Calculated properties

cubic diamond (carbon), (v_C + N_C) complex, net spin 0 μB at charge +1 and 1 μB at charge 0; HISS (remark: may be a broken-symmetry spin state; such values missed their lab check); emission width at 0 K (electron capture at charge +1): 0.28 eV; emission width at 0 K (hole capture at charge 0): 0.25 eV
silicon (amorphous, hydrogenated, 10 at.% H, cell formula H12Si108), one Kr atom, at one cell's bottleneck, in a ring of 11 Si atoms, centred 0.69 Å from the nearest atom of the undisturbed glass, closest contact Kr to H 2.38 Å; rev-vdW-DF2 on r²SCAN+rVV10 geometries (remark: not checked against measurements; a learned potential made the glass); barrier to permeation (highest point of the easiest path through the glass, relative to the free gas): 3.46 eV; barrier to diffusion (highest point of the easiest path through the glass, relative to the lowest site): 2.69 eV
bare Mo(110), reaction CCTBA → CO* + C11H10Co2O5* (dissociative adsorption), 1.12 nm² cell; r²SCAN+rVV10 (remark: the saddle may be that of another motion); Co-C distance at the transition state (a bond that the reaction breaks): 2.91 Å; lower bound on the transition state's imaginary frequency: 31 cm-1
platinum (space group Fm-3m), B step edge (close-packed, triangular microfacet) on the (111) face, unreconstructed, one layer high, from the vicinal (221) surface with terraces 8.0 Å wide, for the Pt atom with 11 neighbours within 3.32 Å; DFT-PBEsol; outward displacement from the bulk site (normal to the vicinal surface): 0.15 Å; mean change in its bond lengths from the bulk: 0.5 %; centre of its occupied d states (relative to the Fermi level): -3.12 eV
Cl/α-cristobalite SiO2(101) at a coverage of 4.9 nm⁻², etch step (*O)2SiCl2 + HCl(g) + H2O(g) → (*O)SiCl3 + *OH + H2O(g) (HCl breaking the Si-O back bond, with H2O as the proton's relay; once the site has reacted with 1 HCl), 1.63 nm² cell; HSE06-D3(BJ)//r²SCAN+rVV10 with a ωB97M-V cluster correction (remark: not checked against measurements); co-adsorption energy of both molecules before reaction (negative if bound): -0.55 eV; reaction energy (from the separated reactants to the separated products): 0.84 eV; reaction energy (from the separated reactants to the adsorbed products, before desorption): 0.33 eV
interstitial H near the interface of amorphous HfO2 on amorphous Al2O3, 5.8 Å into the amorphous HfO2 from interface 1, bonded to 1 O at charge +1, bonded to 3 Hf at charge -1, Fermi level at the VBM of amorphous HfO2, against H2 molecules; HISS (remark: one site in one model; its depth differs with its charge; not checked against measurements); formation energy (charge -1): 5.51 eV
wurtzite beryllium oxide (space group P63mc), diffusion of the N_O-v_O complex, path: the lowest for long-range travel within one plane, charge -1; DFT-HSE06 (remark: not checked against measurements); migration barrier: 5.08 eV
H-terminated Ge(111) (one H per top Ge atom) with 2.4 HCl per nm² adsorbed, removal of one surface atom as GeCl2(g), 1.25 nm² cell; rev-vdW-DF2//r²SCAN+rVV10 (remark: not checked against measurements; a rebuilt layer, which a real surface needn't reach; an upper bound); removal energy (at the easiest site found, with any ligands taken from the surface): 2.39 eV
C2H5 on acac-precovered Rh(111) (1.9 acac/nm²), 1.57 nm² cell, acac: acetylacetonate; r²SCAN+rVV10//rev-vdW-DF2 (remark: the same calculation in rev-vdW-DF2 missed its lab check on clean surfaces; the slab's lower magnetic state isn't used); formation energy (against CH4(g) and H2(g)): 0.90 eV
fluorinated m-HfO2(-111) at a coverage of 18.3 F atoms nm⁻², surface Hf atom (bonded to 4 F and 4 O; 2.2 Å below the adsorbate-free surface's top heavy atom; one of 2 alike) beside intact adsorbed benzotriazole, coverage 0.76 per nm²; HSE06 ΔSCF on r²SCAN+rVV10 geometries (remark: its lab check passed, but had no case like this; the surface is metastable, as it has a lower form; its calibration, in a metal, may not carry over; a bond of the surface opens; less sure for a transition metal in a compound); core-level Hf 4f7/2 binding energy (from the vacuum level of the adsorbate-free surface, calibrated to one measured line): 24.81 eV
amorphous Ga-Zn-O with Ga:Zn = 5:1, O atom (bonded to 3 Ga; 2.38 Å from the defect) at interstitial H (charge -1; as H on metal; nearest metals Ga at 1.6 Å, Ga at 1.6 Å, Ga at 2.9 Å, Ga at 3.0 Å and Ga at 3.3 Å); LAK on r²SCAN geometries (remark: such values missed their lab check; a learned potential made the glass; usually not the lowest form at this charge); quadrupole coupling C_Q of ¹⁷O: 5.07 MHz
Al7BN8 (space group Cm), K_Al, an ordered alloy, on the 4b site with 4 N neighbours at a mean 1.90 Å; DFT-r2SCAN (remark: a lower state may be missing; the spin is unsure); unpaired electrons (charge -1): 1; unpaired electrons (charge -2): 0.0